First-principles data

Formula & Space group & System & Method & Formation energy [eV] \\
\hline
Ti$_4$NbN$_4$ (titanium niobium nitride) & No. 87 & V$_{\mathrm{Nb}}^{0}$, 36-atom simulation cell, with respect to the elemental phases & DFT-PBEsol & 2.2 \\
Pt4AuCu & P4/mmm & neutral Cu vacancy, 24-atom cell, from the pure elements & MACE-MPA-0 (machine-learned potential) & 1.5 \\